First-principles data

We ran detailed balance with unit sticking on rev-vdW-DF2 on atomic Cl adsorbed on Al/Cu-terminated θ-CuAl2(101) (remark: this method missed its lab check on binding energies) and found that its log10 of the desorption rate constant in s⁻¹ at 200 °C is -26.2, its log10 of the desorption rate constant in s⁻¹ at 300 °C is -19.2 and its log10 of the desorption rate constant in s⁻¹ at 400 °C is -14.2.
We ran finite-field PBEsol on those unreacted O-H bonds that were held in place (3 per cell) around the step O-H* + MoOCl4 → O-MoOCl3* + HCl on hydroxylated m-HfO2(-111) surface (OH coverage: 2.3 nm⁻² terminal, 2.3 nm⁻² bridging) (1.3 nm² cell) (remark: not checked against measurements; other bonds also changed, which the equation doesn't show; the product may have lower forms; each bond is taken as a local mode) and found that its total stretching-mode intensity I_IR after the reaction step (surface-normal field) is 47 km/mol.
When a silicon dangling bond with one oxygen and two silicon neighbors close to the interface of a HfO2/SiO2 bilayer on Si(001) (model 2) (0.5 Å into the Si from interface 1, the upper (001) face of Si against SiO2, total charge 0, reaction: Si• + NH3 → Si-NH2 + H) is calculated with LC-ωPBE + transition-state theory with a kT/h prefactor (remark: one path at one site in one model; the bonds that change differ from those named; the released atom ends up bonded, not free; not checked against measurements), the log10 of the reverse-reaction rate per second with zero-point vibrational energy correction, 125 °C is -8.0 and the log10 of the reverse-reaction rate per second with zero-point vibrational energy correction, 400 °C is 0.7.
When a Si DB backed by three O atoms near the Si0.75Ge0.25(110)/SiO2 interface, Si0.75Ge0.25 strained to Si (4.3 Å into the amorphous SiO2 from interface 2, total charge 0, reaction: Si-F + H2O → Si-OH + HF) is calculated with r2SCAN+rVV10 + transition-state theory with a kT/h prefactor (remark: one path at one site in one model; not checked against measurements), the decadic logarithm of the forward rate constant in 1/s, corrected for zero-point energy, at 125 °C is -1.9, the decadic logarithm of the forward rate constant in 1/s, corrected for zero-point energy, at 400 °C is 4.4, the log10 of the reverse-reaction rate per second with zero-point vibrational energy correction, 125 °C is 4.5 and the log10 of the reverse-reaction rate per second with zero-point vibrational energy correction, 400 °C is 8.2.
We ran r2SCAN molecular dynamics on the recoil ejection of N from the surface of initially adsorbate-free Cu(111) slab with N added at an areal density of 6.1 nm⁻² (kick along the outward normal to the N atom, which has 4 N-Cu bonds to the surface and lies 0.16 Å below the highest atom, 0.66 nm² cell at 0 K, one trajectory after a recoil of 6.124 eV) and found that its normal kinetic energy of the N atom at 5.98 fs is 5.37 eV, its normal kinetic energy of the N atom at 12.76 fs is 3.53 eV, its normal kinetic energy of the N atom at 19.92 fs is 2.01 eV, its normal kinetic energy of the N atom at 31.91 fs is 1.00 eV, its normal kinetic energy of the N atom at 47.44 fs is 0.65 eV and its normal kinetic energy of the N atom at 64.29 fs is 0.47 eV.
We ran DFT-r2SCAN on a Ga dangling bond (backed by two As and one O) with Zn in place of the Ga near the interface of Al2O3 on cation-terminated In0.5Ga0.5As(001) (0.4 Å into the In0.5Ga0.5As from interface 1, the upper cation-terminated (001) face of In0.5Ga0.5As against Al2O3) (remark: one site in one model; not checked against measurements) and found that its passivation reaction energy (negative if exothermic) exchanging atoms with hcp Zn and α-Ga (Fermi level at mid-gap of In0.5Ga0.5As) is -0.22 eV.
When Si-terminated NiSi2(111) with 10.4 Si per nm² preadsorbed plus adsorbed atomic H (1.15 nm² cell) is calculated with rev-vdW-DF2, the q_Bader(ads) is -0.61 e, the change in surface work function after adsorption is -0.13 eV and the largest harmonic frequency of the adsorbed species is 2054 cm⁻¹.
We ran DFT (LDA) on layered hexagonal (held flat) ZnO with Cd on 25% of the cation sites (clamped to the wurtzite phase's (0001) plane at +1% biaxial strain, one quasi-random Zn36Cd12O48 cell) (remark: not checked against measurements) and found that its energy referenced to the wurtzite film is 196.7 meV per formula unit.